According to DFT-PBE, InGaO3 (R32) (-1.5% biaxial strain in the (11-20) plane) has an energy relative to the unstrained cell of 4.780 meV/atom and a mean in-plane stress, positive in tension of -4.221 GPa.